The (001) surface of GdVO3 (space group Pnma) (7.9 Å film) was studied in GGA-PBEsol (remark: not the ground state), where its calculated bandgap energy equals 0.00 eV.

A neutral Te-on-Se antisite (site 2 of 4) in a sheet of Hf2PtSe4Te2 (27-atom cell, from the pure elements) was studied in DFT-LDA (remark: doubtful: it includes the strain energy of another functional's geometry), where its E_form equals 0.65 eV.

Within BEEF-vdW, Zn₃STe₂ (space group Imm2) (remark: doubtful: it includes the strain energy of another functional's geometry) is found to have an E_f of -0.57 eV/atom.

A sheet of stibnite Sb2S3 (space group Pnma) (2 layers) was studied in DFT-LDA, where its calculated bandgap energy equals 1.16 eV. In experiments on bulk Sb2S3 (orthorhombic, Pnma), the band gap is 1.7 eV (300 K).

Within GGA-PBEsol, CsAsS₃ (space group Immm) is found to have a cell volume per atom of 30.2 Å3/atom.

A substitutional sulfur impurity at the oxygen site (SO) in OsRuSrO₆ (space group P312) (5.56% S) was studied in TASK, where its net magnetic moment of the simulation cell (spin only) equals 0.008 μB.

Within DFT-LDA, a substitutional phosphorus impurity at the oxygen site (PO) (next to 1 Al) in Ca₃Al₂O₆ (tricalcium aluminate) (space group I4/mmm) (1 in 30) is found to have a net magnetic moment of the simulation cell (spin only) of 1.002 μB and a largest atomic spin magnetic moment of 0.299 μB.

A substitutional hydrogen impurity at the oxygen site (HO) (site 3 of 4) in orthorhombic Mn₂Ca₃O₇ (space group Cmc2₁) (1 in 28) was studied in r²SCAN+rVV10 (remark: not the ground state; doubtful: it includes the strain energy of another functional's geometry), where its ΔE_sub equals 2.77 eV.

GaCuSrSi₂ (space group I-4m2) was studied in HSE06 hybrid DFT, where its D(E) averaged from about 0.4 eV below to about 0.4 eV above E_F equals 0.151 states/eV per atom.

The (100) surface plane of PbSnO₃ (lead metastannate) (space group C2/m) (12.6 Å film) was studied in HSE06 hybrid DFT, where its EA equals 4.14 eV.

CoMnO₄ (space group C2/m) was studied in r²SCAN+D3(BJ), where its largest atomic spin magnetic moment equals 2.678 μB.

Within HSE06 hybrid DFT, a neutral oxygen monovacancy (v_{O}) (site 7 of 10) in V₂NbTaO₁₀ (space group P1) (28-atom cell) is found to have a mean outward displacement of first-shell atoms from the defect site of 0.798 Å and a maximum host-atom displacement of 0.800 Å.